formula  case  theory  nitrogen–oxygen bond distance in the defect center [Å]
cubic indium sesquioxide  N–Zn defect pair (N(O)–Zn(In)), charge state +1, C1 symmetry  RPBE at r2SCAN's lattice  1.398